First-principles data

1. ordered Mg0.75Cd0.25Te (110) surface (space group I-42m), against: water: HSE06, as a correction to r2SCAN+rVV10 IP (HSE06) 6.23 eV, HSE06 electron affinity 3.23 eV
2. WSiS4 (010) surface (space group Pca2_1), against: water: HSE06, as a correction to r2SCAN+rVV10 IP (HSE06) 6.02 eV, HSE06 electron affinity 3.57 eV
3. NaLaTe2 (0001) surface (space group R-3m): HSE06, as a correction to r2SCAN+rVV10 (remark: about 1.2 eV more on a face of like energy) IP (HSE06) 4.05 eV, HSE06 electron affinity 2.04 eV
4. Rb2Ca3Si4Te4O24 (0001) surface (space group R-3): HSE06, as a correction to r2SCAN+rVV10 IP (HSE06) 3.49 eV, HSE06 electron affinity -1.89 eV
5. KSc3Ta2W2O16 (space group P2/c), (100) surface: HSE06, as a correction to r2SCAN IP (HSE06) 4.34 eV, HSE06 electron affinity -0.61 eV
6. ZnCrO4 (011) surface (space group Cmcm): HSE06, as a correction to r2SCAN+rVV10 IP (HSE06) 8.91 eV, HSE06 electron affinity of the most stable surface 5.56 eV
7. PbF3 (space group P2/c), (11-2) surface: HSE06, as a correction to r2SCAN+rVV10 IP (HSE06) 9.26 eV, HSE06 electron affinity of the most stable surface 5.84 eV
8. Mg2Ga4O2S5Cl2 (space group P-3m1), (0001) surface, against: water: HSE06, as a correction to r2SCAN+rVV10 IP (HSE06) 9.15 eV, HSE06 electron affinity 7.46 eV
9. Ba3Mo2O9 (space group R-3c), (01-12) surface, against: GaAs: HSE06, as a correction to r2SCAN+U IP (HSE06) 6.92 eV, HSE06 electron affinity 2.71 eV
10. NiMoO4 (0001) surface (space group R-3): HSE06, as a correction to r2SCAN+U+rVV10 IP (HSE06) 9.53 eV, HSE06 electron affinity of the most stable surface 5.42 eV
11. CaAs2O6 (10-11) surface (space group P-31m): HSE06, with the vacuum from r2SCAN+rVV10 IP (HSE06) 9.11 eV, HSE06 electron affinity of the most stable surface 3.33 eV
12. Ag2Hg2PdF18 (0001) surface (space group P-3): HSE06, as a correction to r2SCAN IP (HSE06) 11.58 eV, HSE06 electron affinity 8.80 eV
13. ordered Cs2NiTe2.5S0.5 (-111) surface (space group P1): HSE06, as a correction to r2SCAN+rVV10 (remark: a learned potential puts a cut that couldn't be used 0.10 J/m² lower) IP (HSE06) 4.10 eV, HSE06 electron affinity of the most stable surface 2.54 eV
14. orthorhombic perovskite GdGaO3 (010) surface, against: GaN: HSE06, as a correction to r2SCAN (remark: about 0.7 eV less on a face of like energy) IP (HSE06) 7.69 eV, HSE06 electron affinity 1.98 eV
15. Pb2Sb3O9Br (0001) surface (space group P-3): HSE06, as a correction to r2SCAN+rVV10 IP (HSE06) 7.63 eV, HSE06 electron affinity of the most stable surface 4.71 eV
16. HgGeF6 (01-12) surface (space group R-3): HSE06, as a correction to r2SCAN+rVV10 IP (HSE06) 10.95 eV, HSE06 electron affinity 6.04 eV
17. Sb2AsS2 (space group C2/m), (20-1) surface: HSE06, as a correction to r2SCAN+rVV10 IP (HSE06) 4.19 eV, HSE06 electron affinity of the most stable surface 3.82 eV
18. DyAlO3 (010) surface (space group Pnma), against: CdTe: HSE06, as a correction to r2SCAN+rVV10 (remark: about 0.4 eV less on a face of like energy; 4f levels left out) IP (HSE06) 7.88 eV, HSE06 electron affinity 0.43 eV
19. CaLaNiTaO6 (010) surface (space group Pc), against: GaAs: HSE06, as a correction to r2SCAN+U (remark: about 0.4 eV more on a face of like energy) IP (HSE06) 7.07 eV, HSE06 electron affinity 1.90 eV
20. IrB6O12 (space group R-3), (0001) surface: HSE06, as a correction to r2SCAN+rVV10 IP (HSE06) 8.43 eV, HSE06 electron affinity of the most stable surface 6.25 eV
21. W2Si2SeS7 (space group Pc), (010) surface, against: water: HSE06, as a correction to r2SCAN+rVV10 IP (HSE06) 5.86 eV, HSE06 electron affinity 3.42 eV
22. CuGe12Si16P3 (space group P1), (001) surface: HSE06, as a correction to r2SCAN+rVV10 IP (HSE06) 4.89 eV, HSE06 electron affinity of the most stable surface 4.30 eV
23. K7AsS2 (001) surface (space group Imma): HSE06, as a correction to r2SCAN+rVV10 (remark: about 0.8 eV less on a face of like energy; the crystal distorts in a learned potential) IP (HSE06) 2.76 eV, HSE06 electron affinity of the most stable surface 1.77 eV
24. Ca5Cd4O8(OH)F (0001) surface (space group P-3m1): HSE06, as a correction to r2SCAN+rVV10 IP (HSE06) 7.72 eV, HSE06 electron affinity of the most stable surface 4.05 eV
25. LuBi2ScO8 (22-1) surface (space group C2/c): HSE06, as a correction to r2SCAN IP (HSE06) 8.42 eV, HSE06 electron affinity 6.08 eV
26. MnScReO7 (0001) surface (space group P-3): HSE06, as a correction to r2SCAN+U+rVV10 IP (HSE06) 9.09 eV, HSE06 electron affinity of the most stable surface 5.14 eV
27. InAl2P3 (space group Cmc21), (110) surface, against: GaAs: HSE06, as a correction to r2SCAN IP (HSE06) 5.88 eV, HSE06 electron affinity 3.35 eV
28. ZnNiF6 (01-12) surface (space group R-3): HSE06, as a correction to r2SCAN+rVV10 IP (HSE06) 11.62 eV, HSE06 electron affinity 7.90 eV
29. TlNb3O8 (100) surface (space group C2/m), against: water: HSE06, as a correction to r2SCAN+rVV10 IP (HSE06) 6.45 eV, HSE06 electron affinity 3.15 eV
30. ordered Cd0.25Zn0.75O (100) surface (space group P2_1): HSE06, as a correction to r2SCAN+rVV10 IP (HSE06) 6.71 eV, HSE06 electron affinity 4.70 eV
31. CsGaSi3P4 (001) surface (space group P2_1/m): HSE06, as a correction to r2SCAN+rVV10 IP (HSE06) 1.79 eV, HSE06 electron affinity -0.31 eV
32. BaZn3O4 (space group P21/m), (100) surface: HSE06, as a correction to r2SCAN+rVV10 IP (HSE06) 3.78 eV, HSE06 electron affinity 0.48 eV